Computed values

amorphous SiO$_{2}$ with 4.1 × 10¹⁴ OH groups/cm², reaction O-H* + O-Ta(OEt)4* → (O)2Ta(OEt)3* + EtOH (later ligand exchange; following O-H* + Ta(OEt)5 → O-Ta(OEt)4* + EtOH; the grafted Ta is bonded to one O and one OH of the surface), periodic cell with a 1.45 nm² cross section
functional: RPBE//r2SCAN+rVV10
remark: r2SCAN+rVV10 missed its lab check on barriers; one patch of a glass that a learned potential made
activation barrier: 0.62 eV
reverse barrier (from the adsorbed products): 0.63 eV
overall barrier (largest rise from any state to a later one, desorption included): 0.62 eV

clean Ge(001)-2×1, reaction In(CH3)3(g) → In(CH3)2* + CH3* (dissociative adsorption; the two halves go to the two atoms of one dimer) at whichever two nearby dimer atoms give the lowest path (bare Ge and bare Ge), 2.56 nm² cell
functional: r2SCAN+rVV10
remark: this method missed its lab check on barriers; no saddle was found
activation barrier (from the start of the path): 0.00 eV